Calculated properties

compound, case, theory, remark, "common logarithm of the forward rate coefficient in s⁻¹, with zero-point correction, at 125 °C", "common logarithm of the forward rate coefficient in s⁻¹, with zero-point correction, at 400 °C"
C_2O≡Si• center near the SiO2/3C-SiC(001) interface, "0.8 Å into the 3C-SiC from interface 1, total charge 0, reaction: Si• + H2O → Si-OH + H", LC-ωPBE + transition-state theory with a kT/h prefactor, one path at one site in one model; the bonds that change differ from those named; a higher saddle may be missing; not checked against measurements, -16.8, -4.4